First-principles data

* MnCoZn2 [I4/mmm, no. 139], external pressure of 9 GPa: PBEsol mean atomic volume 11.6 A^3/atom